Computed values

CdAg₂SiTe₄ (I-4, No. 82) was studied in r²SCAN, where its formation energy per atom equals -0.2 eV per atom. the iridium boride IrB (P-6m2, No. 187) was studied in PBEsol, where its formation energy per atom equals -0.2 eV per atom. Bi3O4Cl (C2/c) was studied in r²SCAN, where its formation energy per atom equals -1.4 eV per atom. Within r²SCAN+rVV10, intermetallic SrIrBe (P4/nmm, No. 129) is found to have a formation energy per atom of -0.2 eV per atom. GeSb₂Se₄ (R-3m, No. 166) was studied in vdW-DF-cx, where its formation energy per atom equals -0.3 eV per atom. Nb₂TiZnPb₄O₁₂ (Pm, No. 6) was studied in r²SCAN, where its formation energy per atom equals -2.2 eV per atom. Within r²SCAN, the cobalt palladium telluride CoPd₂Te₂ (Ibam, No. 72) is found to have a formation energy per atom of -0.2 eV per atom. Within r²SCANh, the lutetium scandium indium sulfide LuSc₇In₂₄S₄₈ (R3, No. 146) is found to have a formation energy per atom of -1.1 eV per atom. the gadolinium copper oxide Gd₃CuO₆ (P-1, No. 2) was studied in r²SCAN+U+rVV10, where its formation energy per atom equals -3.0 eV per atom. Within r²SCAN, the strontium indium oxide Sr₃In₂O₆ (I4/mmm, No. 139) is found to have a formation energy per atom of -2.4 eV per atom. Within r²SCAN, MnFeP2 (Pmc21) is found to have a formation energy per atom of -0.5 eV per atom. NdIrCl (R-3m) was studied in rev-vdW-DF2, where its formation energy per atom equals -1.5 eV per atom. Within r²SCAN, the palladium copper telluride Pd₆CuTe (C2/m, No. 12) is found to have a formation energy per atom of -0.2 eV per atom. Ti5Mn4Ag (P4/mmm) was studied in r²SCAN, where its formation energy per atom equals -0.1 eV per atom. the terbium rhodium antimonide Tb₄Rh₇Sb₆ (Im-3m, No. 229) was studied in r²SCAN+rVV10, where its formation energy per atom equals -1.0 eV per atom. Within r²SCAN, intermetallic Mn₆Fe₇ (P-1, No. 2) is found to have a formation energy per atom of 0.1 eV per atom.